Calculated properties

non-crystalline HfO2 with 6.7 surface OH groups per square nanometer, tetrakis(dimethylamido)hafnium adsorbed on a full inhibitor layer of (3-aminopropyl)triethoxysilane (bound by APTES + H* → SiC7H18NO2* + C2H6O; 1.7 per nm²), A = 1.19 nm² per cell
functional: ωB97M-V//r²SCAN+rVV10
remark: not checked against measurements; one patch of a glass that a learned potential made
adsorption energy for molecular (undissociated) adsorption, negative if favourable: -1.04 eV

Si(100)-(2×1), with one H on each dimer atom, carrying the product of RuO4 → RuO3* + O* (with further changes of bonds, opening one of the surface's Si-Si bonds, with one of its O inserted into a bond of the surface), H2 adsorbed, A = 1.18 nm² per cell
functional: r²SCAN+rVV10
remark: not checked against measurements; the precursor's own reaction is doubtful; the reference surface relaxed to a lower form
adsorption energy for molecular (undissociated) adsorption, negative if favourable: -0.07 eV

non-crystalline SiO2 with 4.1 surface OH groups per square nanometer, HfCl4 adsorbed on a full inhibitor layer of octylphosphonic acid (bound by OctPO3H2 + OH* → PC8H18O3* + H2O; 4.1 per nm²), less one molecule per cell,, A = 1.45 nm² per cell
functional: HSE06-D3(BJ)//r²SCAN+rVV10
remark: not checked against measurements; it binds more strongly between the inhibitors; one patch of a glass that a learned potential made; the reference layer relaxed to a lower form; the slab has a lower form
adsorption energy for molecular (undissociated) adsorption, negative if favourable: -0.75 eV

bare Cu(111), H2O adsorbed on a full inhibitor layer of (dimethylamino)dimethyl(octyl)silane (bound by SiMe2(nOct)(NMe2) → SiC12H28N* + ½ H2; 1.3 per nm²), 1.48 nm² cell
functional: optB88-vdW//r²SCAN+rVV10
remark: r2SCAN+rVV10 missed its lab check on layers' densities and losses
adsorption energy for molecular (undissociated) adsorption, negative if favourable: -0.33 eV

pristine Pt(111), H2 adsorbed on a full inhibitor layer of 3-hexyne (bound by hexyne → C6H9* + ½ H2; 3.0 per nm²), A = 1.67 nm² per cell
functional: rev-vdW-DF2//r²SCAN+rVV10
remark: r2SCAN+rVV10 missed its lab check on layers' densities and losses
adsorption energy for molecular (undissociated) adsorption, negative if favourable: -0.08 eV

hydroxylated wurtzite ZnO(0001) (5.6 bridging OH/nm²), tetrakis(dimethylamido)hafnium adsorbed on a full inhibitor layer of butanethiol (bound by BuSH + OH* → C4H9S* + H2O; 5.5 per nm²), A = 1.44 nm² per cell
functional: optB88-vdW//r²SCAN+rVV10
remark: not checked against measurements; the polar slab has an unscreened field
adsorption energy for molecular (undissociated) adsorption, negative if favourable: -0.76 eV

bare W(110), MoF6 adsorbed on a full inhibitor layer of butylphosphonic acid (bound by BuPO3H2 → PC4H10O3* + ½ H2; 5.4 per nm²), 1.48 nm² cell
functional: rev-vdW-DF2//r²SCAN+rVV10
remark: not checked against measurements; the adsorbed precursor is ionized, so this holds only at about one per cell
adsorption energy for molecular (undissociated) adsorption, negative if favourable: -1.71 eV

bare TiN(100), MoO2Cl2 adsorbed on a full inhibitor layer of isopropanol (bound by iPrOH → C3H7O* + ½ H2; 5.0 per nm²), 1.78 nm² cell
functional: optB88-vdW//r²SCAN+rVV10
remark: not checked against measurements; its electronic state is in doubt; the adsorbed precursor is ionized, so this holds only at about one per cell
adsorption energy for molecular (undissociated) adsorption, negative if favourable: -1.01 eV

bare W-terminated (0001) WC, tricarbonyl(2,3-dimethylbutadiene)ruthenium adsorbed, A = 0.88 nm² per cell
functional: rev-vdW-DF2//r²SCAN+rVV10
remark: not checked against measurements
adsorption energy for molecular (undissociated) adsorption, negative if favourable: -5.17 eV

pristine Mo(110), MoCl5 adsorbed on a full inhibitor layer of hexanethiol (bound by HexSH → C6H13S* + ½ H2; 5.9 per nm²), A = 1.54 nm² per cell
functional: rev-vdW-DF2//r²SCAN+rVV10
remark: not checked against measurements; the adsorbed precursor is ionized, so this holds only at about one per cell
adsorption energy for molecular (undissociated) adsorption, negative if favourable: -1.15 eV

non-crystalline RuO2 skin on Ru(0001) carrying 3.8 OH groups per nm² (native oxide of ruthenium, modelled), bis(ethylcyclopentadienyl)ruthenium adsorbed on a full inhibitor layer of aniline (bound by aniline + OH* → C6H6N* + H2O; 3.8 per nm²), A = 1.57 nm² per cell
functional: optB88-vdW//r²SCAN+rVV10
remark: not checked against measurements; its electronic state is in doubt; one patch of a glass that a learned potential made
adsorption energy for molecular (undissociated) adsorption, negative if favourable: -0.85 eV

pristine cubic TaN(100), distorted, trimethoxy(propyl)silane adsorbed, A = 1.54 nm² per cell
functional: optB88-vdW//r²SCAN+rVV10
remark: not checked against measurements; a structure isn't fully relaxed; its electronic state is in doubt; the ideal slab's distortion is peculiar to this cell
adsorption energy for molecular (undissociated) adsorption, negative if favourable: -3.03 eV

pristine Ru(0001), RuO4 adsorbed on a full inhibitor layer of butanoic acid (bound by nPrCOOH → C4H7O2* + ½ H2; 6.3 per nm²), A = 1.57 nm² per cell
functional: rev-vdW-DF2//r²SCAN+rVV10
remark: not checked against measurements; it binds more strongly between the inhibitors; the adsorbed precursor is ionized, so this holds only at about one per cell
adsorption energy for molecular (undissociated) adsorption, negative if favourable: -0.72 eV

wurtzite CoO(0001) with 5.7 bridging OH per nm² (a model of cobalt's native oxide), H2 adsorbed on a full inhibitor layer of 3-hexyne (bound by hexyne + H* → C6H11*; 2.8 per nm²), 1.40 nm² cell
functional: rev-vdW-DF2//r²SCAN+rVV10
remark: r2SCAN+rVV10 missed its lab check on layers' densities and losses; this method nearly closes the oxide's gap
adsorption energy for molecular (undissociated) adsorption, negative if favourable: -0.06 eV

amorphous MoO3 with an OH density of 4.1 nm⁻², as a model of native Mo oxide, (2,4-dimethylpentadienyl)(ethylcyclopentadienyl)ruthenium adsorbed, A = 1.46 nm² per cell
functional: r²SCAN+rVV10
remark: not checked against measurements; an electron probably moves on adsorption; its electronic state is in doubt; one patch of a glass that a learned potential made; the adsorbed molecule is an ion
adsorption energy for molecular (undissociated) adsorption, negative if favourable: -1.75 eV

amorphous Si3N4 with 4.3 NH2 and 4.3 NH per nm², tetrakis(dimethylamido)hafnium adsorbed on a full inhibitor layer of octylphosphonic acid (bound by OctPO3H2 + NH2* → PC8H18O3* + NH3; 4.3 per nm²), 1.16 nm² cell
functional: optB88-vdW//r²SCAN+rVV10
remark: not checked against measurements; one patch of a glass that a learned potential made; the slab has a lower form
adsorption energy for molecular (undissociated) adsorption, negative if favourable: -0.86 eV

bare Rh(111), MoCl5 adsorbed on a full inhibitor layer of butanethiol (bound by BuSH → C4H9S* + ½ H2; 7.0 per nm²), less one molecule per cell,, 0.99 nm² cell
functional: r²SCAN+rVV10
remark: not checked against measurements; r2SCAN+rVV10's magnetism here may be an artefact; the adsorbed precursor is ionized, so this holds only at about one per cell; the reference layer relaxed to a lower form
adsorption energy for molecular (undissociated) adsorption, negative if favourable: -1.40 eV

hydroxylated hexagonal La2O3(0001), with 10.0 OH per nm², MoCl5 adsorbed on a full inhibitor layer of aniline (bound by aniline + OH* → C6H6N* + H2O; 3.3 per nm²), 1.20 nm² cell
functional: optB88-vdW//r²SCAN+rVV10
remark: not checked against measurements; the adsorbed precursor is ionized, so this holds only at about one per cell; the slab has a lower form; the surface has many forms, and lower ones may exist
adsorption energy for molecular (undissociated) adsorption, negative if favourable: -1.09 eV

Si0.5Ge0.5(100)-2×1 surface with one hydrogen atom bonded to each end of every dimer, bis(ethylcyclopentadienyl)ruthenium adsorbed, A = 1.22 nm² per cell
functional: rev-vdW-DF2//r²SCAN+rVV10
remark: not checked against measurements; one random arrangement of the alloy
adsorption energy for molecular (undissociated) adsorption, negative if favourable: -0.62 eV

bare tetragonal W2N(001) (β-Mo2N structure type), tricarbonyl(trimethylenemethane)ruthenium adsorbed, A = 1.46 nm² per cell
functional: optB88-vdW//r²SCAN+rVV10
remark: not checked against measurements; its electronic state is in doubt; the adsorbed molecule has a nearly broken bond; the slab has a lower form
adsorption energy for molecular (undissociated) adsorption, negative if favourable: -4.17 eV

amorphous WO3 with 4.1 OH per nm² (a model of tungsten's native oxide), MoO2Cl2 adsorbed on a full inhibitor layer of 3-hexyne (bound by hexyne + H* → C6H11*; 2.7 per nm²), 1.46 nm² cell
functional: optB88-vdW//r²SCAN+rVV10
remark: not checked against measurements; one patch of a glass that a learned potential made
adsorption energy for molecular (undissociated) adsorption, negative if favourable: -0.66 eV

clean NiAl(110) surface, tricarbonyl(2,3-dimethylbutadiene)ruthenium adsorbed, A = 0.92 nm² per cell
functional: rev-vdW-DF2//r²SCAN+rVV10
remark: not checked against measurements; the adsorbed molecule has a nearly broken bond
adsorption energy for molecular (undissociated) adsorption, negative if favourable: -1.22 eV

amorphous Ta2O5 carrying chemisorbed O-Mo(PhEt)(PhEt·H)* (from Mo(PhEt)2 + O-H*, H added to one PhEt), 4.7 OH per nm², H2 adsorbed, A = 1.27 nm² per cell
functional: r²SCAN+rVV10
remark: not checked against measurements; includes a rearrangement of the surface; one patch of a glass that a learned potential made; the precursor's own reaction is doubtful; the slab has a lower form
adsorption energy for molecular (undissociated) adsorption, negative if favourable: -0.20 eV

Cu2O(100) with 5.6 bridging OH/nm² (model of native copper oxide), bis(ethylcyclopentadienyl)ruthenium adsorbed on a full inhibitor layer of 3-hexyne (bound by hexyne + H* → C6H11*; 2.8 per nm²), less one molecule per cell,, A = 1.43 nm² per cell
functional: HSE06-D3(BJ)//r²SCAN+rVV10
remark: not checked against measurements
adsorption energy for molecular (undissociated) adsorption, negative if favourable: -1.20 eV